Simulation summary

## rocksalt magnesium monoxide, point defect V(Mg), charge +2, spin 2, about D4h symmetry, nucleus: Mg with 6 O at 2.07 to 2.14 Å, 2.14 Å from the atom with the most spin, mean of 8 alike
HSE06 results
remark: HSE06, which gave the structure, may spread the hole too far; the isotropic part lacks core polarization
smallest-magnitude principal value of the ²⁵Mg hyperfine tensor: 0.59 MHz
intermediate-magnitude principal value of the ²⁵Mg hyperfine tensor: 0.74 MHz
principal value of A(²⁵Mg) with the greatest magnitude: 0.79 MHz

## monoclinic zirconium(IV) oxide [P2₁/c], point defect Mg(Zr), charge -1, spin 1/2, about C1 symmetry, nucleus: Mg with 6 O at 2.02 to 2.23 Å, part of the defect, 2.18 Å from the atom with the most spin
HSE06 results
remark: this charge is never the stable one; the isotropic part lacks core polarization
smallest-magnitude principal value of the ²⁵Mg hyperfine tensor: 1.49 MHz
intermediate-magnitude principal value of the ²⁵Mg hyperfine tensor: 2.24 MHz
principal value of A(²⁵Mg) with the greatest magnitude: 2.25 MHz

## β-trisilicon tetranitride, point defect Mg(Si), charge -1, spin 1/2, about Cs symmetry, nucleus: Mg with 4 N at 1.93 to 2.01 Å, part of the defect, 2.01 Å from the atom with the most spin
HSE06 results
remark: the isotropic part lacks core polarization
smallest-magnitude principal value of the ²⁵Mg hyperfine tensor: 2.38 MHz
intermediate-magnitude principal value of the ²⁵Mg hyperfine tensor: 2.84 MHz
principal value of A(²⁵Mg) with the greatest magnitude: 2.95 MHz

## α-aluminum(III) oxide, Mg(Al)-Hᵢ complex, charge +2, spin 1, about C1 symmetry, nucleus: Mg with 6 O at 1.89 to 2.18 Å, part of the defect, 3.32 Å from the atom with the most spin
HSE06 results
remark: the isotropic part lacks core polarization
smallest-magnitude principal value of the ²⁵Mg hyperfine tensor: 0.10 MHz
intermediate-magnitude principal value of the ²⁵Mg hyperfine tensor: -0.12 MHz
principal value of A(²⁵Mg) with the greatest magnitude: 0.15 MHz

## 4H-carborundum [P6₃mc], Mg(Si)-Hᵢ complex, 4H polytype, charge +1, spin 1, on the quasi-cubic site of Si, about Cs symmetry, nucleus: Mg with 4 C at 2.10 to 2.16 Å, part of the defect, 2.13 Å from the atom with the most spin
HSE06 results
remark: the isotropic part lacks core polarization
smallest-magnitude principal value of the ²⁵Mg hyperfine tensor: 10.9 MHz
intermediate-magnitude principal value of the ²⁵Mg hyperfine tensor: 11.4 MHz
principal value of A(²⁵Mg) with the greatest magnitude: 16.1 MHz

## m-hafnium(IV) oxide, Mg(Hf)-V(O) complex, charge +1, spin 1/2, on the O site with 3 Hf at a mean 2.08 Å, about C1 symmetry, nucleus: Mg with 6 O at 2.07 to 2.18 Å, part of the defect, 2.18 Å from the atom with the most spin
HSE06 results
remark: this charge is never the stable one; the isotropic part lacks core polarization
smallest-magnitude principal value of the ²⁵Mg hyperfine tensor: 1.80 MHz
intermediate-magnitude principal value of the ²⁵Mg hyperfine tensor: 2.77 MHz
principal value of A(²⁵Mg) with the greatest magnitude: 2.83 MHz

## alpha-quartz SiO2 [P3221], Mg on Si's site next to N on O's site, charge 0, spin 1/2, about C1 symmetry, nucleus: Mg with 3 O at 1.84 to 2.30 Å and 1 N at 2.10 Å, part of the defect, 2.1 Å from the atom with the most spin
HSE06 results
remark: the isotropic part lacks core polarization
smallest-magnitude principal value of the ²⁵Mg hyperfine tensor: 1.88 MHz
intermediate-magnitude principal value of the ²⁵Mg hyperfine tensor: 2.86 MHz
principal value of A(²⁵Mg) with the greatest magnitude: 2.95 MHz